Q: What does PET-OMAD-S (machine-learned potential) give for CdSnSeTe (R3m, #160) (remark: doubtful: it includes the strain energy of another functional's geometry)?
A: The formation energy from the elements is -0.36 eV/atom.

Q: What does PBEsol give for SnFe$_3$ (Pm$\bar{3}$n, #223)?
A: The formation energy from the elements is 0.07 eV/atom.